First-principles data

We ran HSE on Zr substitution at Mo paired with a neighbouring H adatom, free-standing 2D 2H-MoSe2 (remark: the same atoms are lower as another defect; not checked against measurements) and found that its complex binding energy (energy released on pairing) for neutral pair from neutral constituents is 1.41 eV.